DFT results

A substitutional N impurity in diamond-cubic Ge (Fd-3m, no. 227) (overall spin moment 0 μB when the defect charge is +1, 1 μB when it is 0) was studied in DD-r2SCAN (remark: such barriers missed their lab check, and real ones can be far lower), where its E<sub>b</sub> (Marcus), electron capture, q = +1 equals 1.81 eV, its E<sub>b</sub>,p (classical, CC diagram, q = 0 before capture) equals 0.26 eV and its Marcus barrier height for hole trapping at the defect with charge 0 equals 0.29 eV.
An In atom (neighbours O at 2.06, 2.08, 2.11 and 2.39 Å; nearest metal Ga at 2.97 Å; 5.2 Å from the defect) at an O vacancy holding one H (charge 0; as H on metal; the missing O was bonded to 3 Ga; nearest metals Ga at 1.8 Å, Ga at 1.8 Å, Ga at 2.4 Å, Ga at 3.4 Å and Ga at 3.5 Å) in amorphous InGaO_x (In/Ga = 1/5) was studied in LAK on r2SCAN geometries (remark: not checked against measurements; a learned potential made the glass; the isotropic part lacks core polarization; this form is never the stable one in HSE06), where its isotropic hyperfine interaction with the indium-115 nucleus equals 1647 MHz, its principal ¹¹⁵In hyperfine coupling constant of least magnitude equals 1577 MHz, its ¹¹⁵In hyperfine coupling tensor principal component (intermediate in magnitude) equals 1587 MHz and its ¹¹⁵In HFCC (largest-magnitude principal component) equals 1777 MHz.
Within binary-encounter-Bethe (BEB) theory on Hartree-Fock orbitals with an ωB97M-V threshold, gaseous WFCl2 (name: dichlorofluorotungsten) (remark: not checked against measurements; Hartree-Fock's electronic state may differ from DFT's) is found to have a rate coefficient for ionization by electron impact (Maxwell–Boltzmann distribution, k_BT_e = 2 eV) of 2.3e-16 m³/s, a rate coefficient for ionization by electron impact (Maxwell–Boltzmann distribution, k_BT_e = 3 eV) of 1.9e-15 m³/s, a rate coefficient for ionization by electron impact (Maxwell–Boltzmann distribution, k_BT_e = 5 eV) of 1.3e-14 m³/s and a rate coefficient for ionization by electron impact (Maxwell–Boltzmann distribution, k_BT_e = 10 eV) of 7.3e-14 m³/s.
Within r2SCAN, a Zn atom (bonded to 3 O; 3.28 Å from the defect) at an O vacancy holding one H (charge -1; as H on metal; the missing O was bonded to 2 Ga and 1 Zn; nearest metals Ga at 2.0 Å, Ga at 2.2 Å, In at 2.6 Å, Zn at 2.6 Å and Ga at 3.3 Å) in amorphous InGaZnO4 of low density (5.24 g/cm³) (remark: such values missed their lab check; a learned potential made the glass; it may ionize in a larger cell; metals trap two of the electrons, and in HSE06 such forms are almost never as stable as charge +1) is found to have a nuclear quadrupole coupling constant C_Q of ⁶⁷Zn of 50.9 MHz and an EFG tensor asymmetry of 0.44.
The reaction O-H* + SiH(NMe2)3 → O-SiH(NMe2)2* + HNMe2 (SiH(NMe2)3 = tris(dimethylamino)silane) at a full inhibitor layer of (dimethylamino)trimethylsilane (bound by SiMe3(NMe2) + H* → SiC3H9* + C2H7N; 2.8 per nm²), less one molecule per cell, on amorphous SiO<sub>2</sub> with 4.1 OH per 100 Å² of surface (A = 1.45 nm², P = 10 Pa) was studied in transition-state theory on optB88-vdW//r2SCAN+rVV10 (remark: not checked against measurements; a higher saddle may lie on the way; an unconfirmed saddle; one patch of a glass that a learned potential made; the by-product is still bonded; the slab has a lower form; with estimated vibrations), where its log10 of the backward rate constant (s⁻¹) at 250 °C equals 8.3.
The reaction Li* + F* + HBr(g) → Li vacancy + LiBr(g) + HF(g) at a top Li atom (originally bonded to 5 F) on LiF(100) (1.18 nm² cell) was studied in rev-vdW-DF2//r2SCAN+rVV10 (remark: r2SCAN+rVV10 missed its lab check on which materials etch), where its overall energy of reaction per atom etched equals 3.41 eV.
Within HSE06, a Si substitutional on In next to an O interstitial in bixbyite In<sub>2</sub>O<sub>3</sub> (Ia-3, no. 206) (charge 0, spin 1/2, on the In site with 6 O at a mean 2.19 Å, about C1 symmetry, nucleus: In with 6 O at 2.09 to 2.29 Å, 2.25 Å from the atom with the most spin) (remark: this charge is never the stable one; the isotropic part lacks core polarization) is found to have a ¹¹⁵In isotropic hyperfine constant of -73.0 MHz and an axial component of the ¹¹⁵In hyperfine tensor, (A∥ − a<sub>iso</sub>)/2 of -2.40 MHz.
an isolated pair of neutral Os and Pb atoms (lowest electronic state found, classical scattering by the repulsive part of the potential, by centre-of-mass energy) was studied in scalar-relativistic Hartree-Fock (remark: not checked against measurements), where its momentum-transport cross section for collisions at 100 eV equals 6.18 Å², its momentum-transport cross section for collisions at 300 eV equals 4.02 Å², its momentum-transport cross section for collisions at 1000 eV equals 2.35 Å² and its momentum-transport cross section for collisions at 3000 eV equals 1.36 Å².
the reaction CCCHO* + O* → CCCO* + OH* on the Cu(111) surface was studied in rev-vdW-DF2, where its C-H separation at the saddle point for the dissociating bond equals 1.35 angstrom, its length of the forming H-O bond in the transition state equals 1.27 angstrom, its transition-state imaginary-mode wavenumber with immobile slab atoms, sign dropped equals 1311 1/cm, its Bader charge on the adsorbate in the transition state (net) equals -1.31 e and its zero-point energy correction to the forward activation energy equals -0.15 eV.
Within r2SCAN + T-matrix and Boltzmann transport, a Ge substitutional on Al in cubic AlP (1E20 defects/cc, defect charge +1, free-carrier scattering off) (remark: this method missed its lab check on dopants that give free carriers; the defect's scattering is probably a little low) is found to have a lattice contribution to thermal conductivity at 300 K including boundary scattering with L<sub>b</sub> = 20 nm of 12.1 W/mK, a lattice contribution to thermal conductivity at 300 K including boundary scattering with L<sub>b</sub> = 100 nm of 26.0 W/mK and a lattice contribution to thermal conductivity at 300 K including boundary scattering with L<sub>b</sub> = 1000 nm of 45.2 W/mK.
An O atom (bonded to 3 In and 1 Zn at 2.04 to 2.34 Å) in amorphous In-Zn oxide (In:Zn = 1:1) (defect-free, quenched sample 1) was studied in HSE06 on r2SCAN geometries (remark: such values missed their lab check; a learned potential made the glass), where its ¹⁷O QCC (C_Q) equals 4.18 MHz.
Within r2SCAN+rVV10, a top Zn atom (originally bonded to 3 O) carrying 2 Cl (the surface has 2 H on its O atoms) on bare wurtzite ZnO(10-10) (1.34 nm² cell) is found to have a Bader atomic charge of Zn of 1.30 e, a combined Bader charge of the ligands of -1.27 e, an outward atomic displacement of Zn of 0.56 angstrom, a shortest surface bond of the Zn atom of 1.98 angstrom and a no. of Zn-surface bonds left of 3.
HF<sub>2</sub>⁻-induced splitting of SiF<sub>3</sub>-OSiF<sub>3</sub> (SiO<sub>2</sub> model cluster) at its Si–O bond under aqueous conditions (3 extra explicit H2O, [etchant] = 1 M, associative pathway) was studied in ωB97M-V/SMD//B3LYP-D4 (remark: this method missed its lab check; rough, as its top isn't a saddle; a lower path may exist), where its Gibbs energy of activation at 25 °C taken as the largest increase from the reactants or any preceding minimum equals 56.0 kJ mol⁻¹, its per-bond log10 TST rate (rate in s⁻¹) for 1 M etchant at T = 25 °C equals 3.0 and its Eyring log(k<sub>2</sub>/M⁻¹ s⁻¹) per bond at 25 °C and infinite dilution equals 3.0.
Within r2SCAN+rVV10, the band of the scissor of NH2 bonded to Si (9 modes per cell) on β-Si<sub>3</sub>N<sub>4</sub>(0001) with 6.0 NH<sub>2</sub>/nm² and 6.0 NH/nm² (cell covering 1.5 square nanometres) (remark: such values missed their lab check in r2SCAN+rVV10) is found to have an intensity-weighted ⟨ν̃_harm⟩ of 1539 1/cm and a harmonic wavenumber after deuteration (H → D) of 1160 1/cm.
Within ωB97M-V//ωB97X-D3(BJ), the dipolar dissociation (DD) channel e⁻ + SnCl<sub>3</sub>(OH) → [OH]⁻ + [SnCl<sub>3</sub>]⁺ + e⁻ (gas phase) (remark: not checked against measurements) is found to have an E<sub>th</sub> (thermochemical, 0 K) of 10.56 eV.
the gas-phase dissociative ionization e⁻ + AlCl3(NHMe2) → AlCl2(NHMe2)⁺ + Cl + 2 e⁻ was studied in PBE0-D3(BJ)//ωB97X-D3(BJ) (remark: not checked against measurements), where its E<sub>th</sub> (thermochemical, 0 K) equals 11.20 eV.
Within r2SCAN, a Ge substitutional on Al in cubic AlAs is found to have a number of unpaired electrons per defect of charge +1 of 0.0 and a number of unpaired electrons per defect of charge 0 of 1.
Within r2SCAN on HSE06 geometries, a substitutional Nb impurity in Si-I (charge 0, spin 1/2, about D2d symmetry, nucleus: Nb with 4 Si at 2.51 to 2.52 Å, part of the defect and with the most spin) is found to have a net spin within the atom's Voronoi cell of 0.757 electrons.
wurtzite AlN with Ca on 8.33% of the cation sites and Hf on 8.33% of the cation sites ((0001) film at -3% biaxial strain, one quasi-random Al40Ca4Hf4N48 cell) was studied in r2SCAN+rVV10, where its cell volume divided by the number of cation sites equals 21.56 Å3, its c/a axial ratio equals 1.661, its mean u parameter equals 0.3762 and its half the trace of the in-plane stress tensor (tensile positive) equals -12.5 GPa.
Within ωB97M-V//ωB97X-D3(BJ), the reaction MnI(CO)4(g) + e⁻ → Mn(CO)4⁻(g) + I(g) (remark: not checked against measurements; far from the other functionals; the double hybrid and the other functionals disagree) is found to have an E<sub>th</sub> (thermochemical, 0 K) of 0.91 eV.
Within CCSD(T)//ωB97X-D3(BJ), the gas-phase ion-pair formation e⁻ + SiF3I → SiF3⁺ + I⁻ + e⁻ (remark: not checked against measurements) is found to have an E<sub>th</sub> (thermochemical, 0 K) of 9.50 eV.
Within optB88-vdW//rev-vdW-DF2, Si<sub>2</sub>H<sub>6</sub>* → 2 SiH<sub>3</sub>* on Cl-precovered Rh(111) (4.0 Cl/nm²) (1.01 nm² of surface per periodic cell) (remark: not checked against measurements; it may split as it lands; an adsorbed state may be short-lived) is found to have a reaction energy relative to isolated adsorbed species, without coadsorbate interactions of -2.85 eV.
Within TASK, interstitial H near the interface of HfO2/SiO2 on Si0.75Ge0.25(001) strained to Si (0.4 Å into the Si0.75Ge0.25 from interface 4, the lower (001) face of Si0.75Ge0.25 against SiO2, bonded to 2 Si at charge +1, bonded to 1 Si at charge -1) (remark: one site in one model; shallow levels aren't counted) is found to have an equilibrium charge state with E<sub>F</sub> = E<sub>VBM</sub> of Si<sub>0.75</sub>Ge<sub>0.25</sub> of 1 e and a most stable defect charge when the Fermi energy is at the bottom of the Si<sub>0.75</sub>Ge<sub>0.25</sub> conduction band of -1 e.
Within r2SCAN+rVV10, the band of the O-H stretch of hydrogen-bonded OH bonded to two Al (one mode per cell) at the reacting site before the step O-H* + MoF6 → O-MoF5* + HF on hydroxylated α-Al<sub>2</sub>O<sub>3</sub>(0001) surface with 15.3 bridging OH groups per nm² (cell covering 1.4 square nanometres) (remark: not checked against measurements) is found to have a surface-normal component of the infrared intensity per cell of 0.3 km/mol.
Within rev-vdW-DF2, the reaction H2* + O* → OH* + H* on Ru/Si-terminated CsCl-type RuSi(110) is found to have a transition-state H–H bond length for the bond being broken of 0.96 angstrom, a length of the forming H-O bond in the transition state of 1.41 angstrom, a transition-state imaginary-mode wavenumber with immobile slab atoms, sign dropped of 854 1/cm, a Bader charge on the adsorbate in the transition state (net) of -1.24 e and a zero-point energy correction to the forward activation energy of -0.04 eV.
Within B2GP-PLYP-D3(BJ)//ωB97X-D3(BJ), the gas-phase dissociative electron attachment e⁻ + AlMe2(PH3) → AlMe2⁻ + PH3 (remark: not checked against measurements) is found to have an E<sub>th</sub> (thermochemical, 0 K) of -0.40 eV.
monoclinic (P21/c) Hf0.5Zr0.5O2 with La on 6.25% of the cation sites, Ti on 3.12% of the cation sites and compensating vacancies on 1.56% of the O sites (stress-free, one quasi-random Zr15Hf14La2TiO63 cell) was studied in LDA (remark: not checked against measurements), where its calculated E<sub>g</sub> (counting any defect levels) equals 2.75 eV.
Within PBEsol, wurtzite-type GaN with lithium substituted on 8.33% and phosphorus on 8.33% of the cation sites (cell and ions relaxed to zero stress, single Ga<sub>40</sub>Li<sub>4</sub>P<sub>4</sub>N<sub>48</sub> SQS cell) (remark: not checked against measurements; functionals disagree widely) is found to have a k<sub>t</sub>^2 of 0.6 %.
A Si atom (bonded to 1 H at 1.51 Å, 1 O at 1.64 Å and 2 Si at 2.34 Å; bonded to the added H; 1.3 Å into the Si from the interface) at a regular Si-Si bond with added 2 H (charge 0; 1.3 Å into the Si from the interface) in a stack of model of the nitrided Si(001)–SiO<sub>2</sub> interface was studied in PBEsol ΔSCF on HSE06 geometries (remark: atoms' shifts narrowly missed their lab check; one small model of the interface; the frozen core made Si's shifts 12% too large in test molecules), where its E<sub>B</sub>(Si 2p, with defect) − E<sub>B</sub>(Si 2p, same atom without defect) equals 0.09 eV, its Si 2p chemical shift due to initial-state effects, relative to the same atom in the defect-free system equals -0.10 eV and its final-state component of the Si 2p CLS vs. the same atom in the defect-free cell equals 0.19 eV.
Within r2SCAN+rVV10, the etch step CH3F(g) → CH3 (on 1 O) + F (on 1 Ti) (CH3F breaking its C-F bond) on bare anatase TiO<sub>2</sub>(101) (simulation cell with a 1.16 nm² cross-section parallel to the surface) is found to have a ZPE correction to the activation energy from the adsorbed state of -0.03 eV, a ZPE correction to the transition-state energy (vs. separated reactants) of 0.01 eV, a zero-point energy contribution to the adsorption energy prior to reaction of 0.05 eV and a zero-point correction to ΔE<sub>r</sub>, infinitely separated reactants to product of 0.03 eV.
Within harmonic transition-state theory on RPBE//rev-vdW-DF2, the reaction Hacac* → acac* + H* on Al-terminated θ-CuAl2(001) (Hacac: acetylacetone (enol), acac: acetylacetonate) (remark: the surface itself rearranges) is found to have a log10 of the reverse rate constant in s⁻¹ at 300 °C, per site at unit coverages of 3.1.
gaseous SnCl3Br (name: bromotrichlorotin) was studied in binary-encounter-Bethe (BEB) theory on Hartree-Fock orbitals with an ωB97M-V threshold (remark: not checked against measurements), where its 100 eV total electron ionisation (EI) cross-section equals 14.9 Å², its 200 eV total electron ionisation (EI) cross-section equals 11.4 Å², its 500 eV total electron ionisation (EI) cross-section equals 6.46 Å² and its 1000 eV total electron ionisation (EI) cross-section equals 3.86 Å².